- NaInH4 (Cmcm, No. 63): DFT-PBEsol transverse speed of sound in a polycrystal 1.558 km/s, elastic Debye temperature 212.3 K
- In5GaNP4As (R3): DFT-PBEsol transverse speed of sound in a polycrystal 2.570 km/s, elastic Debye temperature 300.9 K